Calculated properties

| Formula | Space group | Case | Method | Remark | Result |
|---|---|---|---|---|---|
| ordered AgGaS$_{0.5}$Te$_{1.5}$ | C2 | $\mathrm{As_{Te}}$ defect (site 1 of 2), 1 of 12 replaced | LDA | doubtful: the moment doesn't fit the electron count, so bands are partly filled on this k-mesh | theoretical E$_{gap}$ (HOMO-LUMO) 0.000 eV |
| HfScZr$_{6}$ | Amm2 | $\mathrm{Sc_{i}}$[0] defect, 32 atoms per supercell | r²SCAN | - | largest displacement magnitude among host-lattice atoms 0.550 Å |